First-principles data

r2SCAN+rVV10 predicts that asymmetric-dimer Si0.5Ge0.5(100)-p(2×2) dosed from the pristine state to 6.5 adsorbed Cl per nm² (1.23 nm² surface cell) (remark: one random arrangement of the alloy) has a number of cleaved back bonds in the supercell of 0.
r2SCAN+rVV10 predicts that Ag(111) + 1.2 O/nm² (adsorbed on the bare surface) (0.86 nm² surface cell) has a number of cleaved back bonds in the supercell of 0.
r2SCAN+rVV10 gives S/Si(100), coverage 0.8 S nm⁻², adsorbed on the clean p(2×2) buckled-dimer reconstruction (1.18 nm² surface cell) a number of cleaved back bonds in the supercell of 0.
r2SCAN+rVV10 gives initially clean m-ZrO2(-111) after O → 2 Br exchange at 6.8 O sites per nm² (1.33 nm² surface cell) (remark: a rebuilt layer, which a real surface needn't reach) a number of cleaved back bonds in the supercell of 3.
r2SCAN+rVV10 predicts that initially bare Nb(110), after adsorbing 13.0 S per nm² (0.92 nm² cell) (remark: a rebuilt layer, which a real surface needn't reach) has a number of cleaved back bonds in the supercell of 22.
r2SCAN+rVV10 predicts that β-Si3N4(0001) with 6.0 OH and 6.0 NH per nm², after adsorbing 4.0 HF per nm² (1.50 nm² surface cell) (remark: a rebuilt layer, which a real surface needn't reach; the starting surface has a lower form) has a number of cleaved back bonds in the supercell of 12.
r2SCAN+rVV10 gives AlN(10-10):OH,H (one OH per top Al, one H per top N) with 6.5 OH nm⁻² → Br (0.93 nm² surface cell) (remark: the starting surface has a lower form) a number of cleaved back bonds in the supercell of 0.
r2SCAN+rVV10 predicts that W(110) + 4.7 N/nm² (adsorbed on the bare surface) (0.85 nm² surface cell) has a number of cleaved back bonds in the supercell of 0.
r2SCAN+rVV10 gives initially bare rutile SnO2(110), after replacing 4.7 O per nm² by 2 Br each (1.29 nm² cell) (remark: sensitive to the slab's thickness) a number of cleaved back bonds in the supercell of 0.
r2SCAN+rVV10 predicts that S-substituted monoclinic WO3(001) (0.9 O/nm² replaced, initially bare surface) (1.08 nm² surface cell) has a number of cleaved back bonds in the supercell of 0.
r2SCAN+rVV10 gives anatase-phase TiO2(001) slab, bare at the start, after O → 2 Cl replacement at 7.0 O sites per nm² (1.28 nm² surface cell) (remark: a rebuilt layer, which a real surface needn't reach; the starting surface has a lower form) a number of cleaved back bonds in the supercell of 3.